Computed values

[r²SCAN+D4] Ba2SiO4 (P21/m), (010) surface, 5.7 Å film: surface formation energy = 0.7 J/m^2
[r2SCAN] Au5Al (No. 189), neutral Al vacancy defect, 36-atom supercell: average DOS within approximately ±0.4 eV of the Fermi level = 0.291 states/eV per atom
[r²SCAN+D3(BJ)-ATM] TiNb10 (001) surface (No. 12), 18.5 Å thin film: surface formation energy = 2.8 J/m^2
[GAM] TiTa4W5 (P4/mmm), (110) surface, 9.0 Å film (remark: doubtful: it includes the strain energy of another functional's geometry): surface formation energy = 3.4 J/m^2
[PET-OMAD-S (machine-learned potential)] LiAgC2 (11-20) surface (No. 187), 7.5 Å thin film: surface formation energy = 0.2 J/m^2
[PET-OMat-S (machine-learned potential)] Mg4PtCu (No. 97): lowest optical phonon frequency at Γ (imaginary shown as negative) = 118.4 cm^-1
[DSH] MgInBr3 (No. 62): calculated widest DOS gap near the Fermi level EF = 3.359 eV, calculated gap between the highest occupied and lowest unoccupied levels = 3.359 eV
[r²SCAN+rVV10] TaW3S3Se5 (P1), V substituting for W (next to 1 S and 5 Se), 1 in 6: substitution energy = -0.3 eV
[TM] ordered AgInS0.5Se1.5 (No. 5) (remark: doubtful: this method may have relaxed the cell to another structure than the given one): electron effective mass = 0.12 m_e
[r²SCAN+D3(BJ)-ATM] Ag2In2SiS6 (No. 9), Ga replacing Si, 1 out of 4 (remark: doubtful: it includes the strain energy of another functional's geometry): substitution energy = 1.4 eV
[HSE06] ZrPtGa (No. 190), Sc replacing Zr, 1 out of 12: average DOS within approximately ±0.4 eV of the Fermi level = 0.273 states/eV per atom
[PBEsol] ordered MgS0.2Se0.8 (010) surface (No. 71), 10.8 Å thin film: E_vac − E_CBM = 3.3 eV
[HSE06] Ti5In3 (Cmmm): average DOS within approximately ±0.4 eV of the Fermi level = 0.762 states/eV per atom
[PBEsol] Cd2SnS2Se (P3m1): mean atomic volume = 22 Å3/atom
[PBEsol] rorisite (CaFCl) (P4/nmm), neutral F vacancy, 48-atom cell: total magnetic moment per cell = 1 μB, largest local magnetic moment (spin contribution) = 0.045 μB
[r²SCAN+D3(BJ)] GaP (gallium phosphide), W replacing Ga, 1 out of 16: substitution energy = 3.1 eV